Within PBEsol, Y2O2Se (P-3m1) is found to have a volume of 16.9 Å³/atom. ZnNaCsO2 (C2/c, #15) was studied in optB88-vdW, where its mean electron mass equals 0.32 m_e. NaLi3TiS4 (P-43m) was studied in DD-r2SCANH, where its calculated smallest direct gap equals 5.131 eV. Within WC, Hg2ZnMgS4 (I-42m, #121) (remark: doubtful: it includes the strain energy of another functional's geometry) is found to have an energy of formation of -0.64 eV/atom.